First-principles data

Cd4Hg2SSe5 (P3m1), P substituting for Se (site 5 of 5), 1 in 15 | PW91 (remark: doubtful: it includes the strain energy of another functional's geometry) | substitution energy E_sub: 1.85 eV
KNaLi2Te2(110) slab (#51), 9.3 Å thick film | MS2 | conduction band minimum below the vacuum level: 1.88 eV
TaPtSe4 (#164), neutral Se-on-Pt antisite (SePt), pure-element reservoirs, 24-atom supercell | PET-MAD-S 1.6 (machine-learned potential) (remark: doubtful: it includes the strain energy of another functional's geometry) | defect formation energy: 2.23 eV
SrCu2B2O6 (#140) | PBEsol (remark: not the ground state) | magnetic moment per atom: 0.00 Bohr magnetons per atom
Ta2NbN3 (#155), Hf substituting for Ta (HfTa), 1 out of 8 | PET-OMAD-S (machine-learned potential) | substitution energy E_sub: -0.62 eV
fcc Ag, substitutional Pd atom (PdAg), 1 out of 27 | WC | average DOS within approximately ±0.4 eV of the Fermi level: 0.336 states/eV per atom
Sb2Se3, neutral vacancy on the Se sublattice (VSe) (site 2 of 3) in a sheet, 30-site supercell | HSE06@PBE (remark: doubtful) | E_vac − E_VBM: 5.21 eV
NbMoN2 (#156) | PBEsol | average DOS within approximately ±0.4 eV of the Fermi level: 0.334 states/eV per atom